| crystal | space group | case | theory | remark | result |
|---|---|---|---|---|---|
| SnPdTa₆ | P3 | - | PET-OMAD-S (machine-learned potential) | - | bulk modulus K 189 GPa |
| Ti₅Al₁₅La₃O₃₇ | Cc | - | r2SCAN meta-GGA | doubtful: the cell isn't fully relaxed | ΔH_f -3.27 eV/atom |
| TiNb2WCo2 | I4mm | +3% biaxial strain in the (001) plane | HISS | - | cell volume per atom 15.3 Å³ per atom |
| Ga₅Ir₂ | C2/c | - | PET-OMat-S (machine-learned potential) | - | VRH shear modulus G 44.71 GPa; Hill Young's modulus E_H 117.1 GPa; VRH Poisson's ratio 0.310; v_L (polycrystal) 3.955 km/s; isotropic aggregate V_S 2.075 km/s; Debye temperature derived from elastic moduli 270.1 K |
| NbBaB₄ | P6/mmm | - | PET-OMat-S (machine-learned potential) | - | cell volume per atom 12.1 Å³ per atom |
| PbAgLa₂ | Fm-3m | - | optB86b-vdW | - | cell volume per atom 29.4 Å³ per atom |
| PdZrHfS₆ | P1 | - | HLE16 | doubtful | hole effective mass (harmonic mean over directions) 1.414 mₑ |
| InCu₇ | Fm-3m | - | PET-OMat-S (machine-learned potential) | - | lowest optical-branch frequency at the BZ center (negative for an imaginary mode) 72.73 1/cm |